{"compound": "trigonal ScCu₂InO₄", "space_group": "P3̄m1", "system": "In_Sc (q = 0) center, 32-atom cell", "method": "PBE0", "calculated widest gap near the Fermi level [eV]": 2.996, "calculated gap between filled and empty levels [eV]": 2.996}
{"compound": "AlSn7Te8", "space_group": "I4/mmm", "system": "far pair", "method": "rSCAN", "remark": "doubtful", "net spin moment of the cell [μB]": 0.363, "largest spin moment on one atom [μB]": 0.047}
{"compound": "tetragonal ReCrO₆", "space_group": "P4/mmm", "method": "GGA-PBE", "remark": "doubtful", "calculated band gap [eV]": 0.00}
{"compound": "Zn3CdTe4", "space_group": "P-43m", "method": "GGA-PBEsol", "calculated band gap [eV]": 1.05}
{"compound": "monoclinic Sn₂S₃Se", "space_group": "Cm", "system": "Cl_S center (site 5 of 6), 8.33% Cl", "method": "r2SCAN+D3(BJ)", "lattice constant a [Å]": 25.01, "lattice constant b [Å]": 3.736, "lattice constant c [Å]": 6.403, "mean distance from the doped site to its 3 nearest neighbours [Å]": 2.751, "change in volume per atom [%]": 1.195}
{"compound": "orthorhombic Mg₂Zn₃O₅", "space_group": "Imm2", "system": "Va_Zn (q = 0) center (site 1 of 2), 30-atom cell", "method": "PBEsol+D3(BJ)", "calculated widest gap near the Fermi level [eV]": 1.881, "calculated gap between filled and empty levels [eV]": 0.000, "experiment": "Zn0.6Mg0.4O (alloy, wurtzite, P63mc): optical gap = 4.35 eV (film, 298 K, approximate, excitonic absorption edge, barrier layers, optical transmittance)"}
{"compound": "hexagonal KBa₃Ru₂O₉", "space_group": "P6₃/mmc", "system": "Va_O (q = 0) center (6-fold site), 30-atom cell, from the pure elements", "method": "r²SCAN", "remark": "doubtful: it includes the strain energy of another functional's geometry", "defect formation energy [eV]": 2.74}
{"compound": "monoclinic InGaPSb", "space_group": "Cm", "method": "PBE+D3(BJ)", "remark": "doubtful: it includes the strain energy of another functional's geometry", "energy of formation [eV/atom]": -0.13}
{"compound": "HfSnO4", "space_group": "P21/m", "system": "(001) surface, 13.6 Å film", "method": "TPSS", "calculated band gap [eV]": 2.39}
{"compound": "cubic RuSi₂", "space_group": "Fm3̄m", "method": "r²SCAN", "density of states within about 0.4 eV of the Fermi level [states/eV per atom]": 0.593}
{"compound": "rhombohedral BiAgSeTe", "space_group": "R3m", "system": "Va_Te (q = 0) center, 28-atom cell", "method": "PBE0@PBE", "calculated widest gap near the Fermi level [eV]": 1.584, "calculated gap between filled and empty levels [eV]": 1.584}
{"compound": "rhombohedral InGaSbBi", "space_group": "R3m", "method": "PET-OMat-S (machine-learned potential)", "remark": "without LO-TO splitting", "top optical phonon [cm-1]": 173}